First-principles data

formula	space group	system	theory	remark	result	observed
TaNbW2C2	Pm	-	r²SCAN	-	density of states within about 0.4 eV of the Fermi energy 0.375 states/eV per atom	-
Hg2Pt3	P-3m1	-	r²SCAN	-	atomic volume 17.2 Å³/atom	-
AgCd	P4/nmm	-	r2SCAN+D4	doubtful: it includes the strain energy of another functional's geometry	E_f -0.03 eV/atom	AgCd (Pm-3m): formation enthalpy = -10.9 kJ/mol (298 K)
ordered Cs0.5Rb0.5GeF3	Pm	-	r²SCAN	doubtful	m_h* (harmonic average over directions) 1.656 m_0	-
Li3Cu2	Fmmm	-	HSEsol	-	density of states within about 0.4 eV of the Fermi energy 0.291 states/eV per atom	-
Ba3MoO6	C2/m	+2% biaxial strain in the (010) plane	r2SCAN+D3(BJ)	without LO-TO splitting	ω_max(Γ) 753 cm-1	-
Rb2ZnBr4	I4/mmm	-	LDA	without LO-TO splitting	ω_max(Γ) 161 cm-1	-
CaCsSbBr6	P312	-	DSH	-	calculated E_gap 5.24 eV	-
AlHg2	P21/m	-	HSE06	doubtful: it relaxed to a cell whose proportions differ from the given one's by over 8%	calculated E_gap 0.00 eV	-
ZnAl2O4 spinel	Fd-3m	-0.5% biaxial strain in the (001) plane	DD-PBE0	-	calculated E_g^dir 7.182 eV	-
Rb3BAs2	C2/c	+3.6% shear strain between [001] and [010]	r²SCAN	without LO-TO splitting	ω_max(Γ) 992 cm-1	-
ZrSrP2O8	C2/m	-	MACE-MPA-0 (machine-learned potential)	-	E_f -2.99 eV/atom	-
cadmium silicon diphosphide chalcopyrite	-	uniaxial [100] strain of +1.5%, laterally clamped	PET-OMAD-S (machine-learned potential)	-	strain energy E_s 1.778 meV per atom; uniaxial stress (tension positive) 1.782 GPa	-
ordered Sc0.875Ga0.125N	Cmmm	-	r²SCAN	-	m_h* (harmonic average over directions) 0.372 m_0	-
ordered TiZrGe0.5Si0.5	P4mm	-	r²SCAN	-	atomic volume 18.2 Å³/atom	-
InCd2NaS4	I-42m	-	r²SCAN	-	static relative permittivity 8.1	-